Calculated properties

crystal	space group	system	functional	remark	ΔE_f [eV per atom]
TaV3B4	P-1, triclinic	-	DFT-LDA	doubtful: it includes the strain energy of another functional's geometry	-0.88
ZrFeCo	Imma, orthorhombic	-	r2SCAN meta-GGA	-	-0.23
CTe2	R-3c	-	r²SCAN+D3(BJ)	-	1.13
La2GaTe	P4/mmm, tetragonal	-	r²SCAN+D4	doubtful: it includes the strain energy of another functional's geometry	-1.19
ordered P2Te0.25Se2.75	P1, triclinic	-	rev-vdW-DF2	-	-0.01
Ni2Cu2Sn3	Amm2	-	vdW-DF2	-	0.14
ZnInGaSe2Te2	C2	-	r2SCAN meta-GGA	-	-0.62
Mg3Y3RhAgZn	P-6, hexagonal	-	PET-MAD-S 1.6 (machine-learned potential)	-	-0.44
Sc2Pd9Ga	P4/mmm, tetragonal	-	MACE-MPA-0 (machine-learned potential)	-	-0.73
SrCuSBr	P4/nmm	-	OFR2	-	-1.31
RbLiH2Br2Cl2	P1, triclinic	-	vdW-DF-C09	doubtful: it includes the strain energy of another functional's geometry	-1.43
MnCo15	Pm-3m, cubic	-	DFT (PBEsol)	-	0.11
KScC2O6	R-3, rhombohedral	-	DFT (PBEsol)	-	-2.20
Ag2SbAsSe4	Imma, orthorhombic	-	r2SCAN meta-GGA	-	-0.14
PtCoNi	P3m1, trigonal	-	r2SCAN meta-GGA	-	0.03
Li2HgSiS3Se	Cm, monoclinic	Cm-type order, 50% pairs of dissimilar atoms	DFT (PBEsol)	-	-0.82
Cu3AgAl3	P1, triclinic	P1-type order, 42% pairs of dissimilar atoms	vdW-DF2	doubtful: it includes the strain energy of another functional's geometry	0.00
La3Zn2N3P2	I4/mmm	-	MS-PBEl	doubtful: it includes the strain energy of another functional's geometry	-0.79
chalcopyrite MgSiP2	I-42d	-	r²SCAN-L	doubtful: it includes the strain energy of another functional's geometry	-0.50
ordered In0.5Ga0.5As	Pmm2, orthorhombic	-	PET-OMat-S (machine-learned potential)	-	0.07
Pb3TeSeI2	Cm	-	DFT (PBEsol)	-	-0.59
Pt2NiAg3	C2/m, monoclinic	-	HSE06 hybrid DFT	-	0.05
tetragonal ruthenium sesquisilicide	-	-	r2SCAN meta-GGA	-	-0.59
CrFe5Pd	R3m	-	r2SCAN meta-GGA	doubtful	0.17